Q: What does r2SCAN+U give for O6 Pu1 Sr1 Y1 [P-31c, No. 163]?
A: The ΔH_f is -3.0 eV atom⁻¹.

Task: estimate the r²SCAN result for Ir2 Pt6 Rh1 [Fmmm, No. 69].
Answer: ΔH_f 0.0 eV atom⁻¹

Q: What does r²SCAN give for Ag1 In1 Sr3 [Cmcm, No. 63]?
A: The ΔH_f is -0.3 eV atom⁻¹.

Task: estimate the r²SCAN result for Cu1 La1 Mg2 [Cmcm, No. 63].
Answer: ΔH_f -0.2 eV atom⁻¹